Calculated properties

| Crystal | Symmetry | Case | Functional | Remark | Result |
|---|---|---|---|---|---|
| PdSi3 | No. 157 | - | DFT (r2SCAN) | - | formation energy -0.15 eV/atom |
| ScAl3O6 | No. 146 | (0001) surface plane | DFT (r2SCAN) | - | surface energy 1.74 J/m2 |
| MnRh3Sb4 | No. 10 | - | r2SCAN+rVV10 | - | volume 19.4 Å³/atom |
| NaFeGa4O8 | No. 10 | - | r2SCAN+U | - | formation energy -2.06 eV/atom |
| AgPtAuO2 | No. 10 | - | DFT (r2SCAN) | - | formation energy -0.36 eV/atom |
| Fe3SnSi | No. 25 | - | DFT (r2SCAN) | - | density 6.56 g/cm³; energy above competing phases 44 meV/atom; cohesive energy 4.51 eV/atom; states at Fermi level 0.39 per eV per atom |
| La2VO5 | No. 14 | - | r2SCAN+U | the magnetic order is undecided | largest atomic moment 0.68 μB; magnetisation 0.00 T; lead of parallel spins over the best other order 0.0 meV per magnetic atom |
| ZrGe2N4 | No. 62 | - | DFT (r2SCAN) | - | volume 13.3 Å³/atom |
| Mn2Ni2GeSi | Pmc21 | - | DFT (r2SCAN) | - | largest atomic moment 3.35 μB; magnetisation 0.98 T; size of the spin polarisation at Fermi level 29 %; lead of parallel spins over the best other order 38 meV per magnetic atom |
| cobalt monosilicide | No. 14 | (101) surface plane, no spin | DFT (r2SCAN) | - | surface energy 2.18 J/m2 |
| TiSbO2 | Cmc21 | - | r2SCAN+U+rVV10 | - | formation energy -2.43 eV/atom |
| Mn4GaAlC2 | No. 187 | - | DFT (r2SCAN) | - | density 6.26 g/cm³; energy above competing phases 0 meV/atom; cohesive energy 4.51 eV/atom; states at Fermi level 0.36 per eV per atom |
| NbCrMnAl5 | No. 107 | - | DFT (r2SCAN) | - | magnetic moment 0.00 μB/atom |
| BeGa2GeN4 | No. 7 | - | DFT (r2SCAN) | - | formation energy -0.70 eV/atom |
| Cs3SiSe3 | No. 12 | - | DFT (r2SCAN) | - | density 4.07 g/cm³; energy above competing phases -4 meV/atom; cohesive energy 3.30 eV/atom |
| Th2COSe | No. 156 | (01-12) surface plane | DFT (r2SCAN) | - | surface energy 0.99 J/m2 |
| LaAgRuO4 | No. 26 | - | r2SCAN+U | - | magnetic moment 0.00 μB/atom |
| NaAl(CO3)2 | No. 148 | - | hybrid DFT (HSE06) | - | computed least direct gap 7.48 eV |
| TiNbSn2 | Pm | no spin | DFT (r2SCAN) | - | density 7.74 g/cm³; cohesive energy 4.65 eV/atom; states at Fermi level 0.321 per eV per atom |
| ZrTiCrMn2Ni | Cm | - | DFT (r2SCAN) | - | largest atomic moment 3.04 μB; magnetisation 0.25 T; size of the spin polarisation at Fermi level 17 % |
| NaRuO(SO4) | No. 15 | - | DFT (r2SCAN) | - | density 4.22 g/cm³; cohesive energy 4.45 eV/atom |
| CrFeB8 | No. 14 | no spin | DFT (r2SCAN) | - | formation energy -0.15 eV/atom |
| Cu2MgSiSe4 | No. 82 | - | DFT (r2SCAN) | - | magnetic moment 0.00 μB/atom |
| Cs2Ni3F8 | No. 12 | - | r2SCAN+U | - | density 4.43 g/cm³; energy above competing phases 50 meV/atom |
| LuSc3O6 | No. 73 | - | DFT (r2SCAN) | - | density 5.44 g/cm³; energy above competing phases 12 meV/atom; cohesive energy 7.19 eV/atom |
| La3Mn2PN4 | No. 123 | - | DFT (r2SCAN) | - | shear modulus 74 GPa; Young's modulus 185 GPa |
| nickel orthotitanate | No. 227 | (110) surface plane | r2SCAN+U | - | surface energy 1.69 J/m2 |
| PbFe2O4 | No. 1 | - | HSEsol | - | computed band gap 4.02 eV |
| Mg3Mn2N4 | No. 59 | - | DFT (r2SCAN) | - | largest atomic moment 2.87 μB; magnetisation 0.00 T; size of the spin polarisation at Fermi level 0.00 %; lead of parallel spins over the best other order -45 meV per magnetic atom |
| CoPdGa3 | No. 156 | double counting: fixed, bands: pbesol, kelvin: 600 | PBEsol+DMFT at 600 K with a fixed double counting | - | magnetic ions' share of the states at the poorer edge of the gap by DMFT, taken as 0 if there is no gap or a wide band sets it 0.00 % |
| GaTiAsO6 | No. 33 | - | r2SCAN+rVV10 | - | volume 9.7 Å³/atom |
| AuGeP | R3m | - | r2SCAN+rVV10 | - | magnetic moment 0.00 μB/atom |